Computed values

Crystal  Space group  System  Method  Remark  Result  measured
the reactant complex of the gas-phase insertion RhCl(PF3)2 + SiH2 → Rh(SiH2Cl)(PF3)2  -  singlet  ωB97X-D3(BJ)  -  scissile Rh–Cl bond distance 2.38 Å; Mayer bond order of the reaction's scissile Rh–Cl bond 0.49; distance between the Rh and Si atoms that become bonded in the reaction 2.74 Å; MBO of the Rh–Si bond that forms in the reaction 0.34; distance between the Si and Cl atoms that become bonded in the reaction 2.24 Å; MBO of the Si–Cl bond that forms in the reaction 0.76  -
a Si dangling bond (backed by three O) with added H near the interface of SiO2 on Si(001) (model 4)  -  3.3 Å into the amorphous SiO2 from interface 1  HISS  one site in one model; shallow levels aren't counted; a lower structure may be missing  thermodynamically stable charge state across the entire band gap of Si 0.00 e  -
the gas-phase dissociative electron attachment e⁻ + SbO2Cl → SbO2 + Cl⁻  -  -  ωB97M-V//ωB97X-D3(BJ)  not checked against measurements  0 K thermochemical threshold energy -1.16 eV  -
bare a-InGaZnO4  -  C atom (bonded to 2 O, and to O of the surface) of intact adsorbed CO2, coverage = 0.86/nm2  PBEsol ΔSCF on r2SCAN+rVV10 geometries  its lab check passed, but had no case like this; one small patch, and a learned potential made the glass; a bond of the surface opens; less sure, as electrons probably drifted into a level that the hole pulls down  C 1s BE (vs. E_vac of the adsorbate-free surface, one-point calibration to experiment) 295.33 eV  -
L12 Ir3Zr  -  -  PBEsol  -  a-axis lattice constant 3.9332 Å  a = 3.943 Å (Cu3Au type)
SiHOC(CH3)(CHC(CH3)(O))* on Rh(111)  -  -  rev-vdW-DF2  -  net adsorbate charge (Bader partitioning of the electron density) 0.23 e; adsorbate-induced work function change, one adsorbate per 1.01 nm² -0.65 eV; wavenumber of the stiffest harmonic adsorbate mode 3050 cm-1  -
a vacancy of Se beside a vacancy of Se across the layer in free-standing monolayer SnSe (puckered)  -  -  dielectric-dependent range-separated hybrid r2SCAN  the same atoms are lower as another defect; an unsure charge correction; such values missed their lab check  (-/2-) CTL above the VBM 1.65 eV; (-/2-) CTL below the CBM 0.54 eV; (-1/-2) transition level referenced to vacuum -3.43 eV  -
detachment of C2H5 from surface-bound Al(C2H5), with both C2H5 and Al staying adsorbed, on Al/Sc-terminated Al3Sc(111)  -  -  rev-vdW-DF2  -  Al-C bond length in the transition state (breaking bond) 2.93 Å; ν_imag of the transition state (magnitude, slab frozen) 74 cm-1; transition-state net Bader charge of the adsorbate -0.35 e; zero-point vibrational energy correction to the forward reaction barrier -0.09 eV  -
AlI2* dissociation to AlI* + I* on the (110) face of the γ phase of TiAl, Al-terminated  -  -  harmonic transition-state theory on optB88-vdW//rev-vdW-DF2  the same calculation in rev-vdW-DF2 missed its lab check on barriers  200 °C forward rate constant, log10(k/s⁻¹) 10.1; 300 °C forward rate constant, log10(k/s⁻¹) 10.5; 400 °C forward rate constant, log10(k/s⁻¹) 10.8; lg(k_rev/s⁻¹) at 300 °C, site-normalised, unit coverages 11.8  -
decomposition of adsorbed Ti(N(CH3)2)Cl2 into adsorbed TiCl2 and adsorbed N(CH3)2 on the Al-terminated (110) surface of Al3Ti  -  -  harmonic transition-state theory on rev-vdW-DF2  this method missed its lab check on barriers  200 °C forward rate constant, log10(k/s⁻¹) 3.2; 300 °C forward rate constant, log10(k/s⁻¹) 4.9; 400 °C forward rate constant, log10(k/s⁻¹) 6.1; lg(k_rev/s⁻¹) at 300 °C, site-normalised, unit coverages 6.4  -
threefold-coordinated Ge with two Si and one Ge neighbours and an unpaired dangling bond, near SiO2 on relaxed Si0.5Ge0.5(001)  -  0.9 Å into the Si0.5Ge0.5 from interface 1, total charge +1, reaction: Ge-H + H on an anion → bare Ge + H2  r2SCAN + transition-state theory with a kT/h prefactor  one path at one site in one model; the same calculation in HSE06 missed its lab check  decadic logarithm of the ZPVE-corrected rate constant of the reverse reaction in s⁻¹ at 125 °C 6.3; decadic logarithm of the ZPVE-corrected rate constant of the reverse reaction in s⁻¹ at 400 °C 9.2  -
MoO2Br2  Cc  -  RPBE//rev-vdW-DF2  not checked against measurements; has imaginary modes  E_f (from solid Mo and O₂ gas and Br₂ gas) -1.23 eV atom⁻¹  -